DFT results

We ran optB88-vdW//rev-vdW-DF2 on the reaction Rh(EtCp)(chd)* → Rh(cyclo[CH2CHCHCHCHCH])(EtCp)* + H* on Rh(111) precovered with 1.3 (EtCp) per nm² (1.57 nm² cell, chd: 1,3-cyclohexadiene) (remark: the same calculation in rev-vdW-DF2 missed its lab check on clean surfaces' barriers) and found that its activation barrier from the adsorbed reactant is 0.74 eV and its energy of the transition state less that on the clean surface, both relative to the gas is 0.17 eV. When the reaction CH3CH2OH* → CH3CHOH* + H* on Ir(111) precovered with 1.9 (EtCp) per nm² (1.61 nm² cell) is calculated with rev-vdW-DF2 (remark: this method missed its lab check on clean surfaces' barriers), the activation barrier from the adsorbed reactant is 0.68 eV and the reverse activation barrier from the separately adsorbed products is 0.71 eV. When the reaction Al(CH3)3* → Al(CH3)2* + CH3* on Al/Ni-terminated NiAl(110) precovered with 2.4 dmap per nm² (1.64 nm² cell, dmap: 1-dimethylamino-2-propoxide) is calculated with rev-vdW-DF2 (remark: this method missed its lab check on clean surfaces' barriers; the layer has a lower arrangement that the search missed; the saddle has no imaginary mode on a rigid slab), the activation barrier from the adsorbed reactant is 0.26 eV. When the reaction CH3CH2I* → CH2CH2I* + H* on Ru(0001) precovered with 1.9 chd per nm² (1.59 nm² cell, chd: 1,3-cyclohexadiene) is calculated with r²SCAN+rVV10//rev-vdW-DF2 (remark: the same calculation in rev-vdW-DF2 missed its lab check on clean surfaces' barriers; only an estimate, as no saddle converged; a reactant or product has no intact minimum; further bonds break past the saddle), the activation barrier from the adsorbed reactant is 0.92 eV. When the reaction Mo(C6H6)2* → Mo(cyclo[CCHCHCHCHCH])(C6H6)* + H* on Mo(321) precovered with 1.2 C6H6 per nm² (supercell area of 1.67 nm²) is calculated with RPBE//rev-vdW-DF2 (remark: an adsorbate's ring lies on the surface, and has nearly left its metal; DFT didn't follow the whole path), the activation barrier from the adsorbed reactant is 0.67 eV. When the elementary step SiH3N(CH3)2* → N(CH3)2* + SiH3* over the Si termination of TaSi2(10-12) in the presence of preadsorbed chlorine (7.9 atoms/nm²) (supercell area of 1.53 nm²) is calculated with rev-vdW-DF2 (remark: this method missed its lab check on clean surfaces' barriers; the surface itself rearranges; the layer rearranges into a higher form than its reference, and a lower one may exist; an adsorbed state may be short-lived; it may split as it lands; the layer has a lower arrangement that the search missed; may include a further rebuilding of the surface), the activation barrier from the adsorbed reactant is 0.63 eV. We ran RPBE//rev-vdW-DF2 on SiClI3* → SiClI2* + I* on the Si-terminated Mo5Si3(110) surface and found that its activation barrier from the adsorbed reactant is 1.12 eV and its energy of the transition state relative to the gas-phase reactant is 0.48 eV. We ran rev-vdW-DF2 on the reaction Ni(iPr-dad)2* → Ni(CH3CH(CH3)NCHCHNC(CH3)CH3)(iPr-dad)* + H* on Ni/Si-terminated NiSi(111) precovered with 3.9 CH3 per nm² (1.54 nm² cell, iPr-dad: 1,4-diisopropyl-1,4-diazabutadiene) (remark: this method missed its lab check on clean surfaces' barriers) and found that its activation barrier from the adsorbed reactant is 0.68 eV.